Compound; Space group; System; Theory; Remark; Isotropic ²⁹Si hyperfine parameter A_iso [MHz]; ²⁹Si anisotropic hyperfine parameter b (with A∥ = a + 2b) [MHz]
diamond cubic Si; Fd-3m; Co–B defect pair (Co_i–B_Si), charge 0, spin 1, about C3v symmetry, nucleus: Si with 4 Si at 2.35 to 2.36 Å, 4.54 Å from the atom with the most spin, mean of 3 alike; DD-PBE0 on HSE06 geometries; the isotropic part lacks core polarization; -3.78; -0.63